Within DFT (r2SCAN), AgF3Mg in R-3c is found to have a CBM effective mass of 0.49 m₀.